Calculated properties

r2SCAN meta-GGA run on Ti9N7 [C2/m], (203) surface finished: work function = 2.96 eV
r2SCAN meta-GGA run on Ba-Ni-Ga compound Ba₃Ni₁₇Ga₁₀ [P3̄m1], (0001) face finished: work function = 2.02 eV
GGA-PBEsol run on SrPd₂As₂ (strontium palladium arsenide) [I4/mmm], (105) face finished: work function = 3.36 eV
r2SCAN meta-GGA run on Co-Ga-Al compound CoGa₂Al [Cmcm], (112) face finished: work function = 4.29 eV
r2SCAN meta-GGA run on Li-Pt-Al compound LiPtAl₂ [Fm3̄m], (331) face finished: work function = 3.71 eV
r2SCAN meta-GGA run on Cu-Ga-Al compound CuGaAl [R3̄m], (011̄2) face finished: work function = 4.47 eV
r2SCAN meta-GGA run on LaCo2Si2 [P21/c], (011) surface, no spin finished: work function = 2.89 eV
r2SCAN meta-GGA run on Y4RhSn4 [C2/m], (20-1) surface finished: work function = 3.03 eV
GGA-PBEsol run on Nd₅NSe₄ [C2/m], (151) face finished: work function = 2.66 eV
r2SCAN meta-GGA run on LaCuSb2 [P4/nmm], (102) surface finished: work function = 3.80 eV
r2SCAN meta-GGA run on Ti-Tc-Fe compound Ti₂TcFe [P4/mmm], (113) face finished: work function = 3.71 eV
r2SCAN+rVV10 run on Sc5Bi3 [P63/mcm], (10-10) surface finished: work function = 3.98 eV